Task: estimate the HSE result for the complex formed by a N substitutional on O and a N substitutional on O (N_O–N_O) in ZnO (charge -1, spin 1/2, about Cs symmetry, nucleus: Zn with 1 N at 1.96 Å and 3 O at 1.98 to 2.00 Å, 1.96 Å from the atom with the most spin) (remark: the isotropic part lacks core polarization).
Answer: zinc-67 hyperfine interaction along the principal axis of weakest coupling 12.9 MHz, intermediate-magnitude principal value of the ⁶⁷Zn hyperfine tensor 13.1 MHz and principal component of A(⁶⁷Zn) with the largest absolute value 27.3 MHz

Task: estimate the HSE result for Sn on Ga's site next to interstitial F in InGaZnO4 [P2/m] (Ga and Zn ordered in rows, charge +1, spin 1/2, about Cs symmetry, nucleus: Zn with 4 O at 1.96 to 1.99 Å, 3.53 Å from the atom with the most spin, mean of 2 alike) (remark: the isotropic part lacks core polarization).
Answer: zinc-67 hyperfine interaction along the principal axis of weakest coupling -7.22 MHz, intermediate-magnitude principal value of the ⁶⁷Zn hyperfine tensor -8.93 MHz and principal component of A(⁶⁷Zn) with the largest absolute value -10.7 MHz

Task: estimate the HSE result for C on Si's site next to Zn on Si's site in diamond cubic Si [Fd-3m] (charge 0, spin 1, about C3v symmetry, nucleus: Zn with 1 C at 2.08 Å and 3 Si at 2.55 to 2.56 Å, part of the defect, 2.55 Å from the atom with the most spin) (remark: the isotropic part lacks core polarization).
Answer: zinc-67 hyperfine interaction along the principal axis of weakest coupling -18.5 MHz, intermediate-magnitude principal value of the ⁶⁷Zn hyperfine tensor -18.5 MHz and principal component of A(⁶⁷Zn) with the largest absolute value -30.6 MHz